| compound | symmetry | system | functional | remark | result |
|---|---|---|---|---|---|
| Ca4AsNSe | I4mm | electron transport | HSE06+SOC | - | Seebeck coefficient α for a doping density of 1e+18/cm³ at 600 K -479 uV/K; Seebeck coefficient α for a doping density of 1e+19/cm³ at 600 K -284 uV/K; Seebeck coefficient α for a doping density of 1e+20/cm³ at 600 K -117 uV/K |
| RbAuBr4 (rubidium tetrabromoaurate) | P21/c | electron transport | HSE06+SOC | - | Seebeck coefficient α for a doping density of 1e+18/cm³ at 600 K -745 uV/K; Seebeck coefficient α for a doping density of 1e+19/cm³ at 600 K -547 uV/K; Seebeck coefficient α for a doping density of 1e+20/cm³ at 600 K -348 uV/K; Seebeck coefficient α for a doping density of 1e+21/cm³ at 600 K -144 uV/K |
| Bi2Pt2O7 (bismuth platinate) | Fd-3m | electron transport | r2SCAN+SOC | The undoped crystal's own electrons and holes change the coefficient by 10 μV/K or more up to 10¹⁸ per cm³ at 600 K and up to 10²⁰ at 900 K, and the second set's often at heavier doping and lower temperature too. Those values, of which some even have their sign reversed, hang on the gap, and on giving electrons and holes the same relaxation time. r2SCAN usually makes a gap too narrow. HSE06 gives these bands a gap of 1.83 eV | Seebeck coefficient α for a doping density of 1e+18/cm³ at 600 K -591 uV/K; Seebeck coefficient α for a doping density of 1e+19/cm³ at 600 K -616 uV/K; Seebeck coefficient α for a doping density of 1e+20/cm³ at 600 K -421 uV/K; Seebeck coefficient α for a doping density of 1e+21/cm³ at 600 K -224 uV/K |
| Ca3Sn2O7 | Cmc21 | free holes | r2SCAN+SOC | The holes are so heavy that they may hop rather than move in bands, which the calculation assumes | Seebeck coefficient α for a doping density of 1e+18/cm³ at 600 K 856 uV/K; Seebeck coefficient α for a doping density of 1e+19/cm³ at 600 K 657 uV/K; Seebeck coefficient α for a doping density of 1e+20/cm³ at 600 K 459 uV/K; Seebeck coefficient α for a doping density of 1e+21/cm³ at 600 K 262 uV/K |